Computed values

hybrid DFT (HSE06) predicts that sodium incorporated on the magnesium sublattice paired with sodium incorporated on the magnesium sublattice (NaMg–NaMg) in rocksalt magnesium monoxide (charge -1, spin 1/2, about C2v symmetry, nucleus: Mg with 6 O at 2.07 to 2.19 Å, 2.19 Å from the atom with the most spin, mean of 2 alike) (remark: HSE06, which gave the structure, may spread the hole too far; the isotropic part lacks core polarization) has a ²⁵Mg Fermi contact term a_iso of 1.80 MHz and an axial component b of the ²⁵Mg hyperfine tensor (A∥ = A_iso + 2b) of -0.23 MHz.
r2SCAN on HSE06 geometries gives magnesium incorporated on the silicon sublattice paired with phosphorus incorporated on the carbon sublattice (MgSi–PC) in 4H-carborundum (4H polytype, charge 0, spin 1/2, on the quasi-cubic site of C and the quasi-cubic site of Si, about Cs symmetry, nucleus: Mg with 4 C at 2.03 to 2.53 Å and 1 P at 2.34 Å, part of the defect, 2.13 Å from the atom with the most spin) (remark: the isotropic part lacks core polarization) a ²⁵Mg Fermi contact term a_iso of 2.04 MHz and an axial component b of the ²⁵Mg hyperfine tensor (A∥ = A_iso + 2b) of -3.02 MHz.
DD-PBE0 on HSE06 geometries predicts that hafnium incorporated on the zirconium sublattice paired with magnesium incorporated on the zirconium sublattice (HfZr–MgZr) in monoclinic zirconium(IV) oxide (charge -1, spin 1/2, about C1 symmetry, nucleus: Mg with 6 O at 2.02 to 2.24 Å, part of the defect, 2.18 Å from the atom with the most spin) (remark: this charge is never the stable one; the isotropic part lacks core polarization) has a ²⁵Mg Fermi contact term a_iso of 1.96 MHz and an axial component b of the ²⁵Mg hyperfine tensor (A∥ = A_iso + 2b) of -0.25 MHz.
hybrid DFT (HSE06) predicts that magnesium incorporated on the boron sublattice paired with magnesium incorporated on the boron sublattice (MgB–MgB) in h-boron nitride (P63/mmc) (at the measured lattice, charge -1, spin 1/2, about C1 symmetry, nucleus: Mg with 4 N at 1.92 to 2.27 Å, part of the defect, 1.92 Å from the atom with the most spin) (remark: this charge is never the stable one; the isotropic part lacks core polarization) has a ²⁵Mg Fermi contact term a_iso of 1.82 MHz and an axial component b of the ²⁵Mg hyperfine tensor (A∥ = A_iso + 2b) of -1.62 MHz.
r2SCAN on HSE06 geometries predicts that magnesium incorporated on the gallium sublattice paired with manganese incorporated on the gallium sublattice (MgGa–MnGa) in wurtzite gallium mononitride (charge +1, spin 1, about Cs symmetry, nucleus: Mg with 4 N at 2.02 to 2.14 Å, part of the defect, 3.19 Å from the atom with the most spin) (remark: the isotropic part lacks core polarization) has a ²⁵Mg Fermi contact term a_iso of -0.96 MHz and an axial component b of the ²⁵Mg hyperfine tensor (A∥ = A_iso + 2b) of -0.19 MHz.
DD-PBE0 on HSE06 geometries gives beryllium on a lattice site paired with magnesium on a lattice site (BeC–MgC) in C (carbon) (Fd-3m) (charge +1, spin 1/2, about Cs symmetry, nucleus: Mg with 1 Be at 1.91 Å and 8 C at 2.02 to 2.58 Å, part of the defect, 2.02 Å from the atom with the most spin) (remark: the isotropic part lacks core polarization) a ²⁵Mg Fermi contact term a_iso of 5.76 MHz and an axial component b of the ²⁵Mg hyperfine tensor (A∥ = A_iso + 2b) of 2.71 MHz.
r2SCAN on HSE06 geometries gives germanium incorporated on the silicon sublattice paired with magnesium incorporated on the silicon sublattice (GeSi–MgSi) in α-quartz silicon(IV) oxide (P3221) (charge -1, spin 1/2, about C1 symmetry, nucleus: Mg with 4 O at 1.83 to 1.97 Å, part of the defect, 1.97 Å from the atom with the most spin) (remark: HSE06, which gave the structure, may spread the hole too far; the isotropic part lacks core polarization) a ²⁵Mg Fermi contact term a_iso of 3.73 MHz and an axial component b of the ²⁵Mg hyperfine tensor (A∥ = A_iso + 2b) of 0.08 MHz.
r2SCAN on HSE06 geometries predicts that magnesium incorporated on the gallium sublattice paired with the gallium self-interstitial (Mg_Ga–Ga_i) in beta-gallium sesquioxide (C2/m) (charge +1, spin 1/2, on the Ga site with 6 O at a mean 2.00 Å, about C1 symmetry, nucleus: Mg with 6 O at 2.01 to 2.17 Å, part of the defect, 3.22 Å from the atom with the most spin) (remark: this charge is never the stable one; the isotropic part lacks core polarization) has a ²⁵Mg Fermi contact term a_iso of -0.01 MHz and an axial component b of the ²⁵Mg hyperfine tensor (A∥ = A_iso + 2b) of -0.08 MHz.